First-principles data

Formula & Case & Method & Remark & Result \\
\hline
non-crystalline In-Zn oxide of metal composition In:Zn = 1:3 & In atom (bonded to 6 O at 2.11 to 2.38 Å), defect-free, quenched sample 2 & HSE06 on r2SCAN geometries & such values missed their lab check, which had only other elements; a learned potential made the glass & ¹¹⁵In NMR quadrupolar coupling parameter C_Q 239 MHz \\
aqueous cleavage of the Si-H bond of Si(OSiH3)2(SiH3)-H (a cluster model of silicon's native oxide) by F⁻ & 3 further explicit waters, etchant at 1 mol/L, associative path & ωB97M-V/C-PCM//B3LYP-D4 & this method missed its lab check; the change with temperature is unreliable & base-10 logarithm of the per-bond Eyring rate in s⁻¹ at 80 °C and an etchant concentration of 1 mol L⁻¹ 0.3 \\
2L MoS$_{2}$ (R-type, AbA BcB → AbA CaC sliding) & at -4% biaxial strain, sites lettered from the bottom, anions in capitals & rev-vdW-DF2 & not checked against measurements; sensitive to the choice of valence shells & interlayer binding energy 23.09 meV Å⁻²; barrier height along the sliding path 13.51 meV per unit cell; activation energy per unit area for layer sliding 1.691 meV Å⁻²; maximum interfacial shear stress between the sliding layers 488 MPa \\
cyclo[CCCH$_{2}$CH$_{2}$CCHCH$_{2}$CH]_ads → cyclo[CCCH$_{2}$CH$_{2}$CCCH$_{2}$CH]_ads + H_ads at the rhodium (211) surface & - & rev-vdW-DF2 & - & carbon-hydrogen distance in the activated complex (bond being broken) 1.57 Å; ν‡ (magnitude of the imaginary frequency, fixed slab) 805 cm⁻¹; q$_{Bader}$(ads) at the TS -0.64 e; ZPE difference between transition state and initial state -0.15 eV \\
β-Ga$_{2}$O$_{3}$(010) slab with a fluorinated surface holding 11.6 F per nm² & reaction Ga* + 3 F* + CH3COOH(g) → Ga vacancy + GaF2(CH3COO)(g) + HF(g) at a top Ga atom (originally bonded to 3 F and 2 O), 1.37 nm² cell & ωB97M-V//r2SCAN+rVV10 & r2SCAN+rVV10 missed its lab check on which materials etch; the surface is metastable, as it has a lower form & overall ΔE per removed atom 4.35 eV \\
Ag (silver) & Au–vacancy pair moving on the Ag sublattice, path: the lowest for long-range travel & RPBE & a rival form or path lies close; the same calculation in PBEsol missed its lab check & minimum eigenvalue of ΔP$_{ij}$ = P$_{ij}$(saddle) − ⟨P$_{ij}$(ground state)⟩, averaged over orientations, P being the elastic dipole tensor (positive for expansion) 0.3 eV; middle eigenvalue of ΔP = P$_{saddle}$ − ⟨P$_{ground}$ state⟩, with ⟨ ⟩ the average over orientations (positive for lattice expansion) 0.7 eV; largest eigenvalue of ΔP$_{ij}$ = P$_{ij}$(saddle) − ⟨P$_{ij}$(ground state)⟩ averaged over orientations (positive for lattice expansion) 5.0 eV \\
normal C-C bond near the interface between SiO$_{2}$ and the polar faces of 4H-SiC (model 4) & 1.1 Å into the 4H-SiC from interface 1, the Si face, (0001), of 4H-SiC against SiO2, total charge +1, reaction: among the atoms of C-H-C, a step that breaks C-H and forms C-C and O-H & HSE & one path at one site in one model; the products have a lower arrangement; not checked against measurements & total-energy change from initial to final state 0.02 eV \\
amorphous SiO$_{2}$ with 4.1 OH/nm² & reaction [C6H4N3]* + HfCl4 → Cl* + [C6H4N3]HfCl3 at a full inhibitor layer of benzotriazole (bound by benzotriazole + OH* → C6H4N3* + H2O; 2.1 per nm²), 1.45 nm² cell, gas at 10 Pa & transition-state theory on rev-vdW-DF2//r2SCAN+rVV10 & not checked against measurements; an unconfirmed saddle; one patch of a glass that a learned potential made; the slab has a lower form; with estimated vibrations & common logarithm of the net per-site reaction rate in s⁻¹ at 150 °C, competition from other reactions ignored -8.0; common logarithm of the net per-site reaction rate in s⁻¹ at 250 °C, competition from other reactions ignored -6.5; common logarithm of the net per-site reaction rate in s⁻¹ at 350 °C, competition from other reactions ignored -5.5 \\